Simulation summary

Within DFT-r2SCAN, a (001)-oriented vanadium trifluoride surface (space group Pnma, no. 62) (7.8 Å thick layer) is found to have an average nearest-neighbor distance of 1.850 Å, an extent of the slab's atomic coordinates along the surface normal of 8.100 Å and a smallest interatomic separation of 1.736 Å. RuTi2 (space group I4/mmm, no. 139) was studied in r²SCAN+rVV10, where its volume per atom equals 15 A^3/atom. a (101)-oriented Rb4SSe surface (space group P4/mmm, no. 123) (18.0 Å thick layer) was studied in PET-OMat-S+D3(BJ) (machine-learned potential), where its γ_surf equals 0.2 J/m^2. a (110)-oriented GaAgSr2 surface (space group P4/mmm, no. 123) (5.4 Å thick layer) was studied in DFT-r2SCAN, where its γ_surf equals 0.5 J/m^2. W substituting for Ti (W_Ti) (site 3 of 3) in Ti3NbHfC5 (space group R3m, no. 160) (1-in-12 replacement) was studied in DFT-r2SCAN, where its electronic density of states near the Fermi level (within about 0.4 eV) equals 0.234 states/eV per atom. Within DFT-r2SCAN, a neutral H interstitial in TiTaMo2 (space group P4mm) (32-atom cell) is found to have an electronic density of states near the Fermi level (within about 0.4 eV) of 0.909 states/eV per atom. A neutral Ge monovacancy (V_Ge) (site 5 of 6) in Ge5Si2 (space group Imm2, no. 44) (simulation box of 28 atoms) was studied in DFT-r2SCAN, where its mean outward NN displacement Δr around the defect equals -0.435 Å and its largest host-atom relaxation distance equals 0.843 Å. Within DFT-PBEsol, CaRbBrI2 (space group P21/m, no. 11) is found to have a transverse elastic wave velocity in the polycrystal of 1.207 km/s and a Debye temperature Θ_D from the average sound velocity of 116.4 K. A neutral Rh monovacancy (V_Rh) in RhTiAs (space group P31m, no. 157) (simulation box of 27 atoms) was studied in r²SCAN+SOC, where its electronic density of states near the Fermi level (within about 0.4 eV) equals 0.721 states/eV per atom. a (10-10)-oriented CmCl3 surface (space group P63/m, no. 176) (12.7 Å thick layer) was studied in HSE12, where its ionization potential (IP) equals 8.8 eV. Within PET-OMAD-S (machine-learned potential), a (100)-oriented Sc5SiSe4 surface (space group I4/m, no. 87) (8.6 Å thick layer) is found to have a γ_surf of 1.0 J/m^2. Within DFT-HSE06, Cd substituting for Au (Cd_Au) in Sn2Pd3Au2 (space group C2/m, no. 12) (1-in-8 replacement) is found to have an electronic density of states near the Fermi level (within about 0.4 eV) of 0.286 states/eV per atom. Within DFT-PBEsol, AgPd4Sr (space group F-43m, no. 216) is found to have an electronic density of states near the Fermi level (within about 0.4 eV) of 0.606 states/eV per atom. Rh3Mn2Si (space group Cmmm, no. 65) was studied in MACE-MPA-0 (machine-learned potential), where its volume per atom equals 14 A^3/atom. Within DFT (LDA), CuYSi (space group P4/nmm, no. 129) is found to have an electronic density of states near the Fermi level (within about 0.4 eV) of 0.393 states/eV per atom. Ga2Ni3Sc (space group P63/mmc, no. 194) was studied in MACE-MPA-0 (machine-learned potential), where its elastic constant C44 equals 52.21 GPa, its Voigt-Reuss-Hill Poisson ratio ν_VRH equals 0.307, its polycrystalline longitudinal elastic wave velocity v_l equals 5.317 km/s, its transverse elastic wave velocity in the polycrystal equals 2.805 km/s and its Debye temperature Θ_D from the average sound velocity equals 389.5 K. Within PET-OMat-S (machine-learned potential), Ag3Sc2 (space group I4/mmm, no. 139) is found to have a formation energy per atom of -0.3 eV atom⁻¹. Within r²SCAN+SOC, Be substituting for Pt (Be_Pt) in A15 PtNb3 (1-in-8 replacement) is found to have an electronic density of states near the Fermi level (within about 0.4 eV) of 0.916 states/eV per atom. The (100) surface of Hg5Se3Te2 (space group Imm2) (8.9 Å film) was studied in HSEsol (remark: doubtful: the cells may differ in a second way, such as a distortion that only some of them made, so their differences needn't come from the stated change), where its ionization potential (IP) equals 5.7 eV. A two-dimensional crystal of hafnium triselenide (space group P21/m, no. 11) (3-layer) was studied in HSE06+D3, where its CBM depth below vacuum equals 4.7 eV. a (11-20)-oriented MoNbN surface (space group P3m1, no. 156) (4.6 Å thick layer) was studied in WC, where its workfunction equals 3.4 eV. Within DFT-r2SCAN, Ga substituting for Ge (Ga_Ge) (3-fold site) in Hf3Co2Ge4 (space group C2/m, no. 12) (1-in-16 replacement) is found to have an electron spin polarization in an energy window around E_F of -8.09 % and a maximum site-projected spin moment of 0.941 Bohr magnetons. Within DFT-r2SCAN, GaInB3Sb5 (space group Cm, no. 8) is found to have a volume per atom of 23 A^3/atom. Within HSEsol, a (001)-oriented InRuO4 surface (space group P2/c, no. 13) (5.2 Å thick layer) (remark: not the ground state) is found to have a net spin moment of 0.2 μB per atom.